Simulation summary

SiBr3I adsorbed on Si-terminated HfSi(210) (axes b < c < a) was studied in rev-vdW-DF2 (remark: an adsorbate has partly split; a pose with a barely broken bond is lower; some starts fell apart, so it may be short-lived), where its zero-point energy change on adsorption equals -0.03 eV, its net Bader charge on the adsorbate equals -1.10 e, its work function change on adsorption (one adsorbate per 1.07 nm²) equals 0.84 eV and its highest harmonic wavenumber of the adsorbate equals 360 cm-1.

The band of the antisymmetric N-H stretch of NH2 bonded to Hf (one mode per cell) at the reacting site before the step N-HfCl2(NH2)* + NH3 → N-HfCl(NH2)2* + HCl (earlier: HfCl4 binds at N-H and loses Cl as HCl, then NH3 replaces the grafted group's Cl with NH2, releasing HCl) on β-Si₃N₄(0001) with NH₂ and NH coverages of 6.0 and 6.0 nm⁻² (1.5 nm² cell) was studied in rev-vdW-DF2 (remark: such values missed their lab check in r2SCAN+rVV10), where its harmonic wavenumber equals 3420 cm-1.

Within transition-state theory on HSE06-D3(BJ)//r2SCAN+rVV10, the reaction GeH3SiH3(g) + H* → GeH3* + SiH4(g) (exchange with a surface group; the molecule's Ge atom gives one of its own H atoms to the leaving group, and takes the surface's) at a surface Ge atom next to Si on Si(001)-(2×1):H (2.36 nm² cell) (remark: not checked against measurements) is found to have a log10 of the rate constant of crossing the barrier in s⁻¹ (from the adsorbed state, 800 °C) of 6.4 and a log10 of the rate constant of crossing the barrier in s⁻¹ (from the adsorbed state, 1000 °C) of 7.5.

Within r2SCAN molecular dynamics, one impact of a neutral 25 eV Cl atom on Si(100)-(2×1) surface with all dimers doubly occupied by F (one per dimer atom) (incident along the normal, aimed at a point 0.1 Å from the highest Si atom, on a line that passes 0.59 Å from F 1.5 Å above the top and 0.10 Å from Si at the top, slab at 0 K, depths below the host's highest atom, negative above it) (remark: one trajectory, not a mean) is found to have a kinetic energy of the projectile (at 0.8 fs) of 25.12 eV, a kinetic energy of the projectile (at 6.2 fs) of 25.08 eV, a kinetic energy of the projectile (at 11.6 fs) of 24.33 eV, a kinetic energy of the projectile (at 17.3 fs) of 19.10 eV, a kinetic energy of the projectile (at 21 fs) of 13.40 eV and a kinetic energy of the projectile (at 25.3 fs) of 9.41 eV.

antipolar orthorhombic (Pbca) HfO2 with K on 6.25% of the cation sites and compensating vacancies on 4.69% of the O sites (stress-free, one quasi-random Hf30K2O61 cell) was studied in r2SCAN+rVV10, where its effective coordination number of K equals 6.2, its mean bond length of K equals 2.582 Å, its effective coordination number of Hf equals 6.5, its mean bond length of Hf equals 2.121 Å, its effective coordination number of O equals 3.3 and its mean bond length of O equals 2.122 Å.

Within DD-RSH-CAM, B incorporated on the Ga sublattice in wurtzite GaN (space group P6₃mc) is found to have a distance from the B atom to its nearest neighbour, N (charge +1) of 1.52 Å and a displacement of the B atom from the lattice site (charge +1) of 0.50 Å.

An In atom (bonded to 5 O; 3.28 Å from the defect) at an O vacancy (charge 0; the missing O was bonded to 1 In and 2 Ga; nearest metals Ga at 1.4 Å, Ga at 1.5 Å, In at 3.3 Å, In at 3.4 Å and Ga at 3.5 Å) in In-Ga-Zn oxide (amorphous, 1:2:1 metal atomic ratio) was studied in HSE06 on r2SCAN geometries (remark: such values missed their lab check, which had only other elements; a learned potential made the glass; includes a lasting rearrangement of the glass), where its quadrupole coupling C_Q of ¹¹⁵In equals 251 MHz.

Within r2SCAN+rVV10, the reaction PH3(g) + CH3* → PH2* + CH4(g) (exchange with a surface group; the molecule's H atom bonds to the surface group's C atom, and the rest of the molecule stays on the surface) at a surface Ga atom on otherwise clean GaAs(111)A-2×2 (a neighbouring As bears H, 1.66 nm² cell) is found to have a zero-point correction to the activation barrier (from the adsorbed state) of -0.08 eV, a zero-point correction to the transition-state energy (relative to the separated reactants) of -0.02 eV, a zero-point correction to the adsorption energy before reaction of 0.07 eV and a zero-point correction to the reaction energy (from the separated reactants to the separated products) of 0.06 eV.

An In atom (neighbours O at 2.10, 2.16, 2.16, 2.21, 2.22 and 2.35 Å; nearest metal In at 2.95 Å; 2.31 Å from the defect) at an O vacancy (charge +2; the missing O was bonded to 4 In; nearest metals In at 2.3 Å, In at 2.7 Å, In at 2.7 Å, In at 2.9 Å and In at 3.5 Å) in a-In-Zn-O (cation ratio In:Zn = 5:1) was studied in LAK ΔSCF on r2SCAN geometries (remark: not checked against measurements; a learned potential made the glass; includes a lasting rearrangement of the glass; without the cell's charged background, about 0.2 eV higher per unit of positive charge), where its core-level In 3d binding-energy shift (relative to its element's mean in the defect-free film) equals 0.03 eV.

Within r2SCAN ΔSCF on r2SCAN+rVV10 geometries, a C atom (bonded to 3 H and C; one of 3 alike) of intact adsorbed tBuCOOH on dried a-SiO₂ slab with a free OH coverage of 1.4 nm⁻² and strained Si exposed at the surface (coverage 0.69 per nm²) (remark: not checked against measurements; one small patch, and a learned potential made the glass; the surface is metastable, as it has a lower form; at best metastable, as a reacted form is lower) is found to have a core-level C 1s binding-energy shift (relative to C bonded to 3 H and C in gaseous tBuCOOH, a mean over 3 such atoms) of 0.60 eV, an initial-state part of the C 1s shift (relative to C bonded to 3 H and C in gaseous tBuCOOH, a mean over 3 such atoms) of 1.11 eV and a final-state (screening) part of the C 1s shift (relative to C bonded to 3 H and C in gaseous tBuCOOH, a mean over 3 such atoms) of -0.51 eV.

An O atom (bonded to 3 Ga; 3.21 Å from the defect) (the higher in coupling of 2 such) at an O vacancy (charge 0; the missing O was bonded to 3 Ga; nearest metals Ga at 1.6 Å, Ga at 1.6 Å, Ga at 2.9 Å, Zn at 3.7 Å and Ga at 3.7 Å) in a-Ga-Zn-O (cation ratio Ga:Zn = 5:1) was studied in LAK on r2SCAN geometries (remark: such values missed their lab check; a learned potential made the glass), where its quadrupole coupling C_Q of ¹⁷O equals 5.49 MHz.

Within r2SCAN ΔSCF on HSE06 geometries, an O atom (bonded to 1 Si at 1.60 Å and 1 Al at 1.67 Å with an angle of 140°; bonded to the added Al; 3.7 Å into the amorphous SiO2 from the interface) at a Si dangling bond (backed by three O) with Al in place of the Si (charge 0; 3.2 Å into the amorphous SiO2 from the interface) in a stack of SiO₂/Si(001) stack (remark: atoms' shifts narrowly missed their lab check; one small model of the interface) is found to have a core-level O 1s binding-energy shift (relative to the same atom without the defect) of -0.36 eV.